Simulation summary

crystal & symmetry & system & theory & energy of substitution [eV] \\
\hline
BeZn3O4 & Pmn21 & Cd substituting for Zn (site 2 of 2), 1 in 12 & DFT-r2SCAN & 1.3 \\